First-principles data

According to r²SCAN, Mg1 O6 Pb2 Te1 (Fm3̄m, cubic) has a formation energy of -1.61 eV per atom.

According to r2SCAN+rVV10, Ag2 K1 Nb1 Se4 (Ama2, orthorhombic) has a formation energy of -0.73 eV per atom.

When Bi2O3 (monoclinic, P21/c) is measured, the formation enthalpy is -574 kJ/mol (298 K). At the GGA-PBE level, bismuth oxide (Pccn, orthorhombic) shows a formation energy of -1.18 eV per atom.

At the r²SCAN level, elpasolite Rb₂KCoF₆ shows a formation energy of -2.77 eV per atom.

According to GGA-PBE, Be5 Ge3 N10 Si2 (P1, triclinic) has a formation energy of -0.81 eV per atom.

At the r2SCAN+rVV10 level, NaBrF4 (I4/mcm) shows a formation energy of -1.72 eV per atom.

According to r²SCAN, Mn3Co8Si5 (Pm-3m) has a formation energy of -0.48 eV per atom.

At the r²SCAN level, LaCu (Pnma) shows a formation energy of -0.16 eV per atom.